With PBE, we obtain for Ni4 P4 Sc5 Si2 in Immm a formation energy from the elements of -0.98 eV/atom.

Calculations on ordered Ge₀.₂₅Sn₀.₇₅O in P4/mmm with PBEsol (remark: doubtful: it includes the strain energy of another functional's geometry) yield a formation energy from the elements of -0.91 eV/atom.

With WC, we obtain for magnesium tin nitride in R3̄m a formation energy from the elements of -0.56 eV/atom.

Calculations on Nb1 O6 Pb2 Zr1 in P4/mmm with PBEsol (remark: doubtful) yield a formation energy from the elements of -2.30 eV/atom.

Calculations on ordered Ba₀.₅Ca₀.₅ZrO₃ in P4/mmm with PBE yield a formation energy from the elements of -3.22 eV/atom.

With r2SCAN, we obtain for Mo2 S8 Sn1 Ti1 in C2/m a formation energy from the elements of -0.78 eV/atom.

With SevenNet-l3i5 (machine-learned potential), we obtain for Nb1 O5 Ta1 in P1 (P1 chemical order, 33% hetero-pairs) a formation energy from the elements of -2.68 eV/atom.

With PBEsol, we obtain for Ba2 Cl2 O1 in Cmmm a formation energy from the elements of -2.55 eV/atom.